formula  symmetry  case  theory  remark  ¹⁹F isotropic hfc constant [MHz]  ¹⁹F axial hyperfine parameter (A∥ − a_iso)/2 [MHz]
α-Al2O3  R-3c  F on O's site next to F on O's site, charge +1, spin 1/2, about C2 symmetry, nucleus: F with 2 Al at 1.80 to 1.86 Å, part of the defect, 2.38 Å from the atom with the most spin, mean of 2 alike  PBEsol on HSE06 geometries  this charge is never the stable one; in a test radical the isotropic part was over 25% off the all-electron value  1399  96.1